We ran DD-PBE0 on HSE06 geometries on a complex of Zn on the Al site and Mg on the Al site (ZnAl–MgAl) in wurtzite aluminum nitride (charge -1, spin 1/2, about Cs symmetry) and found that its net spin on all the Al atoms is 0.00 electrons, its net spin on all the Mg atoms is 0.01 electrons, its net spin on all the N atoms is 0.94 electrons and its net spin on all the Zn atoms is 0.05 electrons.